DFT results

With DFT-PBE, we obtain for InGaSb2 (P3m1) a lowest zone-centre optic mode frequency (negative when imaginary) of 33.40 1/cm.
Calculations on KSnH₃ (Pm3̄m) with PET-OMat-S (machine-learned potential) yield a lowest zone-centre optic mode frequency (negative when imaginary) of -1061 1/cm.
With SevenNet-l3i5 (machine-learned potential), we obtain for L10 NiFe (P4/mmm) (-2% (001) biaxial strain) a lowest zone-centre optic mode frequency (negative when imaginary) of 184.1 1/cm.
With PET-MAD-S 1.6 (machine-learned potential), we obtain for SrAl₄ (I4/mmm) (-0.8% (100) biaxial strain) a lowest zone-centre optic mode frequency (negative when imaginary) of 86.39 1/cm.
With DFT-PBE, we obtain for InAlCdO4 (R3m) (on the lattice of InAlZnO4) a lowest zone-centre optic mode frequency (negative when imaginary) of 58.52 1/cm.
With MACE-MPA-0 (machine-learned potential), we obtain for EuGe2-type CaSi₂ (P3̄m1) (-0.75% (112̄0) biaxial strain) a lowest zone-centre optic mode frequency (negative when imaginary) of 177.3 1/cm.
With PBE+D3(BJ), we obtain for NiAs-type AlAs (P6₃/mmc) a lowest zone-centre optic mode frequency (negative when imaginary) of 163.5 1/cm.
With DFT-PBE, we obtain for Sr₂Hg₄TlIn (R3̄m) a lowest zone-centre optic mode frequency (negative when imaginary) of 27.82 1/cm.
Calculations on PbZrO₃ (Amm2) (-1.5% (100) biaxial strain) with PET-MAD-S 1.6 (machine-learned potential) yield a lowest zone-centre optic mode frequency (negative when imaginary) of -86.51 1/cm.
Calculations on RuPb₂TaO₆ (Fm3̄m) with PET-OMat-S (machine-learned potential) yield a lowest zone-centre optic mode frequency (negative when imaginary) of -97.67 1/cm.
With PET-OMAD-S (machine-learned potential), we obtain for ScHgInC₂ (P4̄m2) a lowest zone-centre optic mode frequency (negative when imaginary) of -67.15 1/cm.
Calculations on Cd₂AsCl (R3m) with SevenNet-l3i5+D3(BJ) (machine-learned potential) yield a lowest zone-centre optic mode frequency (negative when imaginary) of 36.43 1/cm.
With PET-OMat-S (machine-learned potential), we obtain for Sc₂BN₃ (P3̄m1) a lowest zone-centre optic mode frequency (negative when imaginary) of -514.8 1/cm.
Calculations on half-Heusler YNiBi (F-43m) (+3% biaxial strain in the (001) plane, other dimensions held) with r2SCAN+rVV10 yield a lowest zone-centre optic mode frequency (negative when imaginary) of 130.4 1/cm.
Calculations on In₂AlAsSb₂ (P3m1) with DFT (LDA) yield a lowest zone-centre optic mode frequency (negative when imaginary) of 35.79 1/cm.
With PET-OMat-S (machine-learned potential), we obtain for FePtNi6 (P4/mmm) a lowest zone-centre optic mode frequency (negative when imaginary) of 115.9 1/cm.
Calculations on RhIr₂NbO₈ (Imm2) with MACE-MPA-0 (machine-learned potential) yield a lowest zone-centre optic mode frequency (negative when imaginary) of 34.46 1/cm.
Calculations on BeNi (Pm-3m) (+0.8% biaxial strain in the (001) plane) with PET-MAD-S 1.6 (machine-learned potential) yield a lowest zone-centre optic mode frequency (negative when imaginary) of 486.0 1/cm.
Calculations on CuAu-type In₀.₅Ga₀.₅As (under 1.5 GPa pressure) with DFT (LDA) yield a lowest zone-centre optic mode frequency (negative when imaginary) of 52.24 1/cm.
With DFT-PBEsol, we obtain for ordered MgS₀.₅Se₀.₅ (P3m1) a lowest zone-centre optic mode frequency (negative when imaginary) of 43.81 1/cm.
With PET-MAD-S 1.6 (machine-learned potential), we obtain for wurtzite CdTe (P6₃mc) a lowest zone-centre optic mode frequency (negative when imaginary) of 30.29 1/cm.
With PET-OMat-S (machine-learned potential), we obtain for HfRh₃ (Pm3̄m) a lowest zone-centre optic mode frequency (negative when imaginary) of 124.5 1/cm.
Calculations on ordered Mg₀.₅Hg₀.₅Se₀.₅Te₀.₅ (R3m) with DFT-PBE yield a lowest zone-centre optic mode frequency (negative when imaginary) of 33.13 1/cm.
Calculations on Li₂O (Pn3̄m) with rigid-ion Morse (force field) yield a lowest zone-centre optic mode frequency (negative when imaginary) of -61.01 1/cm.